First-principles data

r²SCAN run on Ba1 Ca1 Sn2 [#59] finished: G = 20 GPa, elastic modulus = 50 GPa
r²SCAN+rVV10 run on C3 Ti2 V2 [#12], (201) facet finished: work function φ = 3.8 eV